DFT results

Calculations on Rb2NiPu3O12 [R-3m, rhombohedral] with r2SCAN shifted to the HSE06 gap yield a calculated onset above band gap of 0.02 eV, an onset of direct absorption at 10 per μm of 2.61 eV, a direct absorption at 589 nm of 0.00 per μm and an efficiency of an ideal solar cell 0.5 μm thick by direct absorption of 18.3 %. With r2SCAN+rVV10 shifted to the HSE06 gap, we obtain for anti-Ruddlesden-Popper Ba4Sb2O [I4/mmm, tetragonal] a calculated onset above band gap of 0.02 eV, an onset of direct absorption at 10 per μm of 2.08 eV, a direct absorption at 589 nm of 10 per μm and an efficiency of an ideal solar cell 0.5 μm thick by direct absorption of 31.8 %.